crystal	system	functional	remark	E_seg relative to a substitutional site in bulk Rh (negative if bound) [eV]
P solute atom at the [1-10]-axis Σ11 symmetric tilt CSL boundary on the (113) plane of fcc Rh	substituted for the most compressed Rh atom, one solute atom per 0.84 nm² of grain boundary	r²SCAN	this method missed its lab check	-0.05